formula & symmetry & theory & result \\
\hline
orthorhombic AuPtFe2 & #47 & DFT-r2SCAN & total DOS at the Fermi energy calculated with SOC 0.52 per eV per atom \\
triclinic RuFeMn2N4 & #1 & DFT-HSE06 & calculated band-gap energy 0.00 eV \\
cubic RuFeTiSi & #216 & DFT-r2SCAN & average Bader volume of Ti 8.4 Å³; average Bader volume of Fe 12.0 Å³; average Bader volume of Ru 16.8 Å³; average Bader volume of Si 12.1 Å³ \\
trigonal Mn5Se8 & #164 & DFT-r2SCAN & n(Mn 3d) per atom summed over filled states 5.3; occupied Mn 3d band center relative to the Fermi level -3.72 eV; n(Se 4p) per atom summed over filled states 4.7; occupied Se 4p band center relative to the Fermi level -3.25 eV \\
monoclinic PuPtPb2O6 & #12 & DFT-r2SCAN & V/N 15.0 Å³ per atom \\
trigonal NaSbTeO6 & #163 & r²SCAN shifted to the HSE06 gap & photon energy hν at the 1 per micron onset of direct absorption 4.89 eV; calculated E_onset − Eg 0.48 eV; photon energy hν at the 10 per micron onset of direct absorption 5.50 eV; direct contribution to the absorption coefficient at 589 nm 0.00 per μm; η_max of an ideal 0.5 μm thick solar cell (direct transitions only) 0.0 % \\
orthorhombic GaNi4Ge3 & #26 & DFT-r2SCAN & n(Ni 3d) per atom summed over filled states 8.9; occupied Ni 3d band center relative to the Fermi level -2.39 eV; n(Ga 4s) per atom summed over filled states 1.2; occupied Ga 4s band center relative to the Fermi level -6.94 eV; n(Ga 4p) per atom summed over filled states 2.2; occupied Ga 4p band center relative to the Fermi level -4.28 eV \\
Na2Co(CO3)(SO4) & P21 & r²SCAN+U & E_f -1.78 eV/atom \\
triclinic C10H7ClN4O7 & #2 & r²SCAN+rVV10 & energy separation between the two highest valence bands 0.00 eV \\
trigonal FeCsIO6 & #149 & r²SCAN shifted to the HSE06 gap & refractive index n (λ → ∞) 2.02; high-frequency dielectric constant 4.09; index of refraction at 589 nm 1.89; long-wavelength birefringence 0.313; birefringence Δn at 589 nm 0.386; photon energy hν at the 1 per micron onset of direct absorption 1.79 eV \\
orthorhombic Zn6Y5Ba & #65 & DFT-r2SCAN & n(Ba 5p) per atom summed over filled states 5.9; occupied Ba 5p band center relative to the Fermi level -13.64 eV; n(Y 4d) per atom summed over filled states 2.5; occupied Y 4d band center relative to the Fermi level -1.70 eV; n(Zn 3d) per atom summed over filled states 9.9; occupied Zn 3d band center relative to the Fermi level -7.22 eV \\
monoclinic Ta4Cu2O11 & #15 & r²SCAN shifted to the HSE06 gap & n (E ∥ b, λ = 589 nm) 2.33; refractive index at 589 nm for light polarized along a 2.33; n(589 nm, E ⊥ ab) 2.49 \\